DFT results

When the reaction GeCl3(NSi2H6)(g) → GeCl3(g) + NSi2H6(g) is calculated with B2GP-PLYP-D3(BJ)//ωB97X-D3(BJ) (remark: not checked against measurements), the bond dissociation energy at 0 K is 3.99 eV.

When a-HfO2/a-InGa3Zn2O8 interface with a nearby oxygen vacancy (0.9 Å into the amorphous HfO2 from interface 2, total charge +1, reaction: H in the O vacancy → the vacancy + H on a nearby anion) is calculated with r2SCAN meta-GGA (remark: one path at one site in one model; the products have a lower arrangement; only H's modes are counted; not checked against measurements), the ZPE(TS) − ZPE(initial state), H isotope is -0.055 eV, the change in forward barrier height due to zero-point energy, deuterated is -0.039 eV, the zero-point energy correction to the reverse barrier for hydrogen is -0.124 eV, the ZPE(transition state) − ZPE(final state) for deuterium is -0.088 eV, the ZPE(final state) − ZPE(initial state), H isotope is 0.070 eV and the zero-point vibrational energy (ZPVE) correction to the energy of reaction, deuterium case is 0.049 eV.

We ran transition-state theory on optB88-vdW//r2SCAN+rVV10 on the reaction [CHO2]* + Ru(EtCp)2 → EtCp* + [CHO2]Ru(EtCp) (Ru(EtCp)2 = bis(ethylcyclopentadienyl)ruthenium) at a full inhibitor layer of HCOOH (bound by HCOOH + OH* → CHO2* + H2O; 1.4 per nm²), less one molecule per cell, on methylated amorphous SiO2 with 2.8 Si-CH3/nm² and 1.4 OH/nm² (model of SiOCH) (1.45 nm² slab cell, gas phase at 10 Pa) (remark: not checked against measurements; from a constrained structure, not a true saddle; one patch of a glass that a learned potential made; the slab may have a lower form; with estimated vibrations) and found that its log10 of the surface reaction rate constant relative to the adsorbed state, k in s⁻¹, T = 250 °C is -17.9.

We ran r2SCAN+rVV10 on one Au atom on free-standing monolayer h-BN with a V_B + 3 O complex (single B vacancy, 3 rim atoms replaced by O) (adsorption minimum, periodically repeated 71-atom sheet) and found that its HOMO energy relative to the vacuum level on the atom's side is -5.32 eV and its bottom empty electronic level, measured from the vacuum level on the side where the atom sits is -3.89 eV.

When Y5Ge4 (space group Cmce) (r2SCAN-relaxed structure, b < c < a) is calculated with r2SCAN + spin-orbit coupling + Boltzmann transport with a constant mean free path (remark: the same calculation in r2SCAN missed its lab check; so anisotropic that a polycrystal's value can lie far from the mean), the low-field ordinary Hall constant at 295 K for a field applied along the a direction (positive if hole-like) is 13.1 ×10⁻¹⁰ m³/C, the ordinary R_H (B ∥ b, B → 0, 295 K) is 6.04 ×10⁻¹⁰ m³/C, the initial slope dρ_H/dB of the ordinary Hall resistivity at 295 K for B ∥ c (negative if electron-like) is 1.07 ×10⁻¹⁰ m³/C and the ordinary ⟨R_H⟩ (295 K, B → 0, orientation average) is 6.74 ×10⁻¹⁰ m³/C.

We ran ωB97X-D3(BJ) on gaseous Ru(OH)2 (name: dihydroxoruthenium) and found that its ZPVE is 0.665 eV, its lowest harmonic frequency is 125 cm^-1 and its highest normal-mode frequency (harmonic) is 3930 cm^-1.

We ran HISS on a single oxygen vacancy near the interface between (100)-oriented orthorhombic Hf0.5Zr0.5O2 and the amorphous SiO2 beneath it (0.7 Å into the orthorhombic Hf0.5Zr0.5O2 from interface 1, total charge 0, reaction: the O vacancy + H2 → 2 H on its cations) (remark: one path at one site in one model; the H2 is bound to the site; not checked against measurements) and found that its E_FS relative to neutral site + H2(g) is -1.44 eV.

We ran r2SCAN-D4//PBE0-D3(BJ) on the gas-phase reaction CH2CHCCH → CHCHCCH + H (remark: not checked against measurements) and found that its reaction enthalpy Δ_rH at T = 298 K is 451.4 kJ/mol.